{"formula": "Bi₂Sb₂S₃", "sg": "No. 166", "xc": "HSE06 with spin-orbit coupling", "E_inv (HSE06, negative for inverted bands) [eV]": -1.40, "HSE06+SOC band gap [eV]": 0.17, "topological gap (HSE06) [eV]": 0.00}
{"formula": "BiCuO₂", "sg": "No. 11", "xc": "HSE06 with spin-orbit coupling", "E_inv (HSE06, negative for inverted bands) [eV]": 2.06, "HSE06+SOC band gap [eV]": 1.71, "topological gap (HSE06) [eV]": 0.00}
{"formula": "LaAuO₂", "sg": "No. 194", "xc": "HSE06 with spin-orbit coupling", "E_inv (HSE06, negative for inverted bands) [eV]": 3.48, "HSE06+SOC band gap [eV]": 3.47, "topological gap (HSE06) [eV]": 0.00}
{"formula": "Bi₂As₂Se₃", "sg": "No. 166", "xc": "HSE06 with spin-orbit coupling", "E_inv (HSE06, negative for inverted bands) [eV]": -1.29, "HSE06+SOC band gap [eV]": 0.03, "topological gap (HSE06) [eV]": 0.00}
{"formula": "RbAu₃Se₂", "sg": "No. 164", "xc": "HSE06 with spin-orbit coupling", "E_inv (HSE06, negative for inverted bands) [eV]": 2.39, "HSE06+SOC band gap [eV]": 1.84, "topological gap (HSE06) [eV]": 0.00}
{"formula": "SrO2", "sg": "Immm", "xc": "HSE06 with spin-orbit coupling", "E_inv (HSE06, negative for inverted bands) [eV]": 4.55, "HSE06+SOC band gap [eV]": 4.19, "topological gap (HSE06) [eV]": 0.00}
{"formula": "AgCuZnSnTe₄", "sg": "No. 82", "xc": "HSE06 with spin-orbit coupling", "E_inv (HSE06, negative for inverted bands) [eV]": 0.41}
{"formula": "ZrAl4C4", "sg": "P-3m1", "xc": "HSE06 with spin-orbit coupling", "E_inv (HSE06, negative for inverted bands) [eV]": 0.48, "HSE06+SOC band gap [eV]": 0.00, "topological gap (HSE06) [eV]": 0.00}